First-principles data

atomic H adsorbed on Ru/Si-terminated CsCl-type RuSi(110) precovered with 14.4 H per nm², A = 0.97 nm²; rev-vdW-DF2; shortest bond from adsorbate H to surface Ru: 1.64 Å